Simulation summary

Ag2ZnIn7 [I4/mmm] | r2SCAN | spectral width of the hyperbolic region: 0.00 eV | CIELAB chroma: 1 | lightness in CIE L*a*b* colour space: 93 | CIE a*: 0.00 | b*: -1 | plasma energy (minimum over polarisation directions): 5.17 eV
MgHf3S6 [I41/amd] | r2SCAN+rVV10 | spectral width of the hyperbolic region: 0.00 eV | CIELAB chroma: 16 | lightness in CIE L*a*b* colour space: 44 | CIE a*: -1 | b*: -16 | plasma energy (minimum over polarisation directions): 2.37 eV
Zr2Ir [I4/mcm] | r2SCAN | spectral width of the hyperbolic region: 0.00 eV | CIELAB chroma: 5 | lightness in CIE L*a*b* colour space: 79 | CIE a*: -3 | b*: 4 | plasma energy (minimum over polarisation directions): 3.39 eV
trigonal SrGeSi4 [P-3m1, No. 164] | r2SCAN | spectral width of the hyperbolic region: 0.00 eV | CIELAB chroma: 3 | lightness in CIE L*a*b* colour space: 71 | CIE a*: 2 | b*: -3 | solar-weighted absorptance of a planar surface: 60 %
trigonal PtAuTe4 [P-3m1, No. 164] | r2SCAN+rVV10 | spectral width of the hyperbolic region: 0.00 eV | CIELAB chroma: 8 | lightness in CIE L*a*b* colour space: 91 | CIE a*: -1 | b*: 8 | plasma energy (minimum over polarisation directions): 3.47 eV
tetragonal Li3CaPt2SnBi [P-4m2, No. 115] | r2SCAN | spectral width of the hyperbolic region: 0.00 eV | CIELAB chroma: 9 | lightness in CIE L*a*b* colour space: 60 | CIE a*: 2 | b*: -8 | plasma energy (minimum over polarisation directions): 3.75 eV
MgCu [Pm-3m] | r2SCAN | spectral width of the hyperbolic region: 0.00 eV | CIELAB chroma: 4 | lightness in CIE L*a*b* colour space: 93 | CIE a*: -4 | b*: 0.0 | plasma energy (minimum over polarisation directions): 8.67 eV
Ca3Al4 [Immm] | r2SCAN | spectral width of the hyperbolic region: 0.32 eV | CIELAB chroma: 11 | lightness in CIE L*a*b* colour space: 83 | CIE a*: -1 | b*: 11 | plasma energy (minimum over polarisation directions): 2.61 eV
tetragonal Ca2Lu3Zn2N5 [I4/mmm, No. 139] | r2SCAN | spectral width of the hyperbolic region: 0.12 eV | CIELAB chroma: 8 | lightness in CIE L*a*b* colour space: 54 | CIE a*: -2 | b*: -8 | plasma energy (minimum over polarisation directions): 1.31 eV
monoclinic copper germanium telluride (Cu2GeTe3) [Pm, No. 6] | r2SCAN+rVV10 | spectral width of the hyperbolic region: 0.00 eV | CIELAB chroma: 9 | lightness in CIE L*a*b* colour space: 60 | CIE a*: 5 | b*: -8 | plasma energy (minimum over polarisation directions): 1.70 eV
hexagonal CoTi3I2 [P6_3mc, No. 186] | r2SCAN | spectral width of the hyperbolic region: 0.00 eV | CIELAB chroma: 5 | lightness in CIE L*a*b* colour space: 70 | CIE a*: -1 | b*: -4 | solar-weighted absorptance of a planar surface: 57 %
Sr2CaLaIr [P4/mmm] | r2SCAN | spectral width of the hyperbolic region: 0.00 eV | CIELAB chroma: 8 | lightness in CIE L*a*b* colour space: 79 | CIE a*: 1 | b*: 8 | plasma energy (minimum over polarisation directions): 2.66 eV
NdScTe6 [C2/m] | r2SCAN+rVV10 | spectral width of the hyperbolic region: 1.55 eV | CIELAB chroma: 4 | lightness in CIE L*a*b* colour space: 74 | CIE a*: -3 | b*: 2 | plasma energy (minimum over polarisation directions): 0.61 eV
Cs3Au7 [Cmmm] | r2SCAN | spectral width of the hyperbolic region: 0.11 eV | CIELAB chroma: 7 | lightness in CIE L*a*b* colour space: 66 | CIE a*: 0.00 | b*: -7 | plasma energy (minimum over polarisation directions): 2.20 eV
Ag2Hg3Ge3S6 [I-4m2] | r2SCAN+rVV10 | spectral width of the hyperbolic region: 0.51 eV | CIELAB chroma: 7 | lightness in CIE L*a*b* colour space: 61 | CIE a*: 7 | b*: -1 | plasma energy (minimum over polarisation directions): 0.17 eV
cubic Lu7SbSe7 [F-43m, No. 216] | r2SCAN | spectral width of the hyperbolic region: 0.00 eV | CIELAB chroma: 15 | lightness in CIE L*a*b* colour space: 44 | CIE a*: 8 | b*: -13 | plasma energy (minimum over polarisation directions): 3.88 eV